Simulation summary

Li2CuSbS4 [Pc]; PET-OMAD-S (machine-learned potential); polycrystalline shear wave velocity 2.143 km s⁻¹; Debye temperature (elastic) 260.9 K
CoGa4Al [I4/mcm, no. 140], lead atom occupying an aluminum lattice site, 1 in 4; DFT (LDA) (remark: doubtful: it includes the strain energy of another functional's geometry); substitutional energy 1.6 eV
LaYNiCu [Amm2], (010) surface, 5.6 Å film; DFT-HSE06 (remark: doubtful: it includes the strain energy of another functional's geometry); E_surf 1.1 J/m²
Na3Ba3AsSb2 [P-62m], (10-10) surface, 7.2 Å film; DFT-PBEsol; calculated direct gap E_g,dir 0.334 eV